First-principles data

According to RPBE + dilute-defect thermodynamics, Al_Zr–Zr_i complex in Zr4Al3 (P6/mmm) (lowest-energy configuration found) (remark: not checked against measurements) has an effective (Arrhenius) formation energy at 300 °C (stoichiometric crystal) of 4.12 eV, an effective (Arrhenius) formation energy at 300 °C (0.2 at.% excess Al) of 3.31 eV and an effective (Arrhenius) formation energy at 300 °C (0.2 at.% excess Zr) of 4.93 eV. At the RPBE + dilute-defect thermodynamics level, antisite calcium on the silicon sublattice (Ca_Si) in CaSi2 (calcium disilicide) (R-3m) (6-fold site of 3m symmetry, lowest-energy relaxed geometry located) (remark: not checked against measurements) shows an effective (Arrhenius) formation energy at 300 °C (stoichiometric crystal) of 3.69 eV, an effective (Arrhenius) formation energy at 300 °C (0.2 at.% excess Ca) of 1.25 eV and an effective (Arrhenius) formation energy at 300 °C (0.2 at.% excess Si) of 4.91 eV. At the r²SCAN + dilute-defect thermodynamics level, interstitial copper (Cu_i) in CuAl2 (copper dialuminide) (I4/mcm) (most stable open-site configuration found, dumbbells excluded) (remark: not checked against measurements) shows an effective (Arrhenius) formation energy at 300 °C (stoichiometric crystal) of 1.23 eV, an effective (Arrhenius) formation energy at 300 °C (0.2 at.% excess Al) of 1.68 eV and an effective (Arrhenius) formation energy at 300 °C (0.2 at.% excess Cu) of 0.77 eV. According to PBEsol + dilute-defect thermodynamics, Y_Al–Al_i complex in Al3Y (P63/mmc) (lowest-energy configuration found) (remark: not checked against measurements) has an effective (Arrhenius) formation energy at 300 °C (stoichiometric crystal) of 5.03 eV, an effective (Arrhenius) formation energy at 300 °C (0.2 at.% excess Al) of 6.23 eV and an effective (Arrhenius) formation energy at 300 °C (0.2 at.% excess Y) of 3.15 eV. At the PBEsol + dilute-defect thermodynamics level, interstitial aluminum (Al_i) in Re2Al (I4/mmm) (Al interstitial sharing a Re site with the Re atom, Al-Re axis ≈ ⟨01-1⟩) (remark: not checked against measurements) shows an effective (Arrhenius) formation energy at 300 °C (stoichiometric crystal) of 7.59 eV, an effective (Arrhenius) formation energy at 300 °C (0.2 at.% excess Al) of 6.65 eV and an effective (Arrhenius) formation energy at 300 °C (0.2 at.% excess Re) of 8.53 eV. According to r²SCAN + dilute-defect thermodynamics, Si on Rh's site in RhSi (P213) (remark: not checked against measurements) has an effective (Arrhenius) formation energy at 300 °C (stoichiometric crystal) of 3.78 eV, an effective (Arrhenius) formation energy at 300 °C (0.2 at.% excess Rh) of 5.94 eV and an effective (Arrhenius) formation energy at 300 °C (0.2 at.% excess Si) of 1.51 eV. According to r²SCAN + dilute-defect thermodynamics, antisite nickel on the aluminum sublattice (Ni_Al) in NiAl (nickel monoaluminide) (Pm-3m) (remark: not checked against measurements) has an effective (Arrhenius) formation energy at 300 °C (stoichiometric crystal) of 0.68 eV, an effective (Arrhenius) formation energy at 300 °C (0.2 at.% excess Al) of 2.05 eV and an effective (Arrhenius) formation energy at 300 °C (0.2 at.% excess Ni) of 0.00 eV. According to RPBE + dilute-defect thermodynamics, antisite lanthanum on the aluminum sublattice (La_Al) in Al2La (Fd-3m) (remark: not checked against measurements) has an effective (Arrhenius) formation energy at 300 °C (stoichiometric crystal) of 1.75 eV, an effective (Arrhenius) formation energy at 300 °C (0.2 at.% excess Al) of 3.31 eV and an effective (Arrhenius) formation energy at 300 °C (0.2 at.% excess La) of 0.00 eV. At the r²SCAN + dilute-defect thermodynamics level, a cobalt vacancy defect (Vac_Co) in CoSi2 (cobalt disilicide) (Fm-3m) (remark: this method missed its lab check on diffusion in compounds) shows an effective (Arrhenius) formation energy at 300 °C (stoichiometric crystal) of 0.82 eV, an effective (Arrhenius) formation energy at 300 °C (0.2 at.% excess Co) of 1.44 eV and an effective (Arrhenius) formation energy at 300 °C (0.2 at.% excess Si) of 0.43 eV. At the RPBE + dilute-defect thermodynamics level, interstitial lutetium (Lu_i) in Al2Lu (Fd-3m) (most stable open-site configuration found, dumbbells excluded) (remark: not checked against measurements) shows an effective (Arrhenius) formation energy at 300 °C (stoichiometric crystal) of 6.05 eV, an effective (Arrhenius) formation energy at 300 °C (0.2 at.% excess Al) of 7.02 eV and an effective (Arrhenius) formation energy at 300 °C (0.2 at.% excess Lu) of 5.07 eV. At the RPBE + dilute-defect thermodynamics level, antisite aluminum on the platinum sublattice (Al_Pt) in Pt2Al3 (P-3m1) (remark: not checked against measurements) shows an effective (Arrhenius) formation energy at 300 °C (stoichiometric crystal) of 1.61 eV, an effective (Arrhenius) formation energy at 300 °C (0.2 at.% excess Al) of 0.00 eV and an effective (Arrhenius) formation energy at 300 °C (0.2 at.% excess Pt) of 3.90 eV. At the RPBE + dilute-defect thermodynamics level, a molybdenum vacancy defect (Vac_Mo) in Mo5Si3 (pentamolybdenum trisilicide) (I4/mcm) (mult. 4, site sym. -42m) (remark: the same calculation in r2SCAN missed its lab check on diffusion in compounds) shows an effective (Arrhenius) formation energy at 300 °C (stoichiometric crystal) of 1.00 eV, an effective (Arrhenius) formation energy at 300 °C (0.2 at.% excess Mo) of 1.38 eV and an effective (Arrhenius) formation energy at 300 °C (0.2 at.% excess Si) of 0.40 eV. According to r²SCAN + dilute-defect thermodynamics, interstitial gold (Au_i) in AuAl (P21/m) (Au–Al dumbbell centred on a lattice site of Al, most stable configuration located, β = 92° cell) (remark: not checked against measurements) has an effective (Arrhenius) formation energy at 300 °C (stoichiometric crystal) of 1.93 eV, an effective (Arrhenius) formation energy at 300 °C (0.2 at.% excess Al) of 2.36 eV and an effective (Arrhenius) formation energy at 300 °C (0.2 at.% excess Au) of 1.38 eV. According to RPBE + dilute-defect thermodynamics, interstitial aluminum (Al_i) in Al3Sc (scandium trialuminide) (Pm-3m) (Al-Al dumbbell on the Al site, approximately along ⟨100⟩) (remark: not checked against measurements) has an effective (Arrhenius) formation energy at 300 °C (stoichiometric crystal) of 2.88 eV, an effective (Arrhenius) formation energy at 300 °C (0.2 at.% excess Al) of 2.51 eV and an effective (Arrhenius) formation energy at 300 °C (0.2 at.% excess Sc) of 3.26 eV. At the PBEsol + dilute-defect thermodynamics level, interstitial Sc in ScAl (Pm-3m) (Sc-Sc dumbbell on Sc's site, oriented about ⟨101⟩) (remark: not checked against measurements) shows an effective (Arrhenius) formation energy at 300 °C (stoichiometric crystal) of 4.10 eV, an effective (Arrhenius) formation energy at 300 °C (0.2 at.% excess Al) of 4.60 eV and an effective (Arrhenius) formation energy at 300 °C (0.2 at.% excess Sc) of 3.63 eV. At the RPBE + dilute-defect thermodynamics level, an yttrium vacancy defect (Vac_Y) in Al2Y (Fd-3m) (remark: the same calculation in r2SCAN missed its lab check on diffusion in compounds) shows an effective (Arrhenius) formation energy at 300 °C (stoichiometric crystal) of 1.59 eV, an effective (Arrhenius) formation energy at 300 °C (0.2 at.% excess Al) of 0.52 eV and an effective (Arrhenius) formation energy at 300 °C (0.2 at.% excess Y) of 2.75 eV.